With HSE06, we obtain for N substituting for P (site 1 of 7) in Ga7AlP7As (Cm) (1 in 14) a substitution energy E_sub of 1.4 eV.
With GW (G0W0 from HSE06), we obtain for MoSeTe (P63mc) a calculated VBM–CBM gap of 1.0 eV.
With PBEsol, we obtain for nickel at the manganese position in AlAu2Mn (P4/mmm) (substituted fraction x = 1/8) (remark: not the ground state; doubtful: it relaxed to a cell whose proportions differ from the given one's by over 8%) a substitution energy E_sub of -0.4 eV.
With SevenNet-l3i5 (machine-learned potential), we obtain for La4Ba3O9 (R3) a single-crystal elastic constant C44 of 23.29 GPa, a highest Γ-point phonon frequency of the simulation cell of 576.4 cm⁻¹, a Voigt-Reuss-Hill Poisson ratio ν_VRH of 0.334, a longitudinal wave velocity of the polycrystalline aggregate of 4.726 km s⁻¹, an isotropic aggregate VS of 2.358 km s⁻¹ and a ΘD (elastic) of 289.5 K.
Calculations on Cu3Ca2Ge (10-10) (P63/mmc) (4.6 Å thick layer) with PBEsol yield a specific surface energy of 0.9 J/m^2.
With MS1, we obtain for a neutral chromium antisite on the boron site (site 2 of 3) in CrB2 (chromium diboride) (P63/mmc) (48-atom supercell) an average DOS within approximately ±0.4 eV of the Fermi level of 0.346 states/eV per atom.
With r²SCAN, we obtain for ZrGe2 (zirconium digermanide) (P6222) a formation enthalpy of -0.5 eV per atom.
With BLYP, we obtain for La4PdPS2 (P2/m) a formation enthalpy of -1.7 eV per atom.
Calculations on ordered MoSi1.5Ge0.5 (010) (Amm2) (4.6 Å thick layer) with PBEsol yield an average DOS within approximately ±0.2 eV of the Fermi level of 0.688 states/eV per atom.
Calculations on a neutral aluminum antisite on the indium site (site 2 of 2) in AlIn6Sb7 (R3) (42-atom supercell) with PBEsol yield a calculated gap between the highest occupied and lowest unoccupied levels of 0.000 eV.
With r²SCAN, we obtain for Ni4TiMg3 (110) (P4/mmm) (8.4 Å thick layer) a mean nearest-neighbour (NN) spacing of 2.497 Å, a z_max − z_min of the slab's atomic positions of 6.789 Å and a shortest interatomic distance of 2.349 Å.
With HSE06, we obtain for a neutral rhodium antisite on the niobium site (8-fold site) in RhWNb6 (I4/mmm) (32-atom cell, μi = μi(pure element)) (remark: doubtful: it includes the strain energy of another functional's geometry) a formation energy of -0.7 eV.
Calculations on neutral interstitial hydrogen in Ga2CoIr (Fm-3m) (32-atom cell, μi = μi(pure element)) with r²SCAN yield a formation energy of 1.0 eV.
With HISS, we obtain for Ga2BP3 (Cm) an average electron effective mass of 0.30 m0.
Calculations on Ba2PtGa (R3m) with PBEsol yield a calculated VBM–CBM gap of 0.0 eV.
With r²SCAN, we obtain for Rh8Ir (I4/mmm) a formation enthalpy of 0.0 eV per atom.